{"compound": "am-Ta2O5 with a surface OH concentration of 4.7 per nm²", "system": "surface O atom (bonded to 2 Ta, and to Ti of the adsorbate; 1.8 Å below the adsorbate-free surface's top heavy atom) beside the adsorbed product of the step O-H* + Ti(OiPr)4 → O-Ti(OiPr)3* + iPrOH, adsorption density 0.79 nm⁻²", "method": "r2SCAN+rVV10", "remark": "one small patch, and a learned potential made the glass; the surface is metastable, as it has a lower form; the product may have lower forms", "shortest bond length O-Ta [Å]": 1.97, "longest bond length O-Ta [Å]": 2.09, "bond length O-Ti (to the adsorbate) [Å]": 2.13}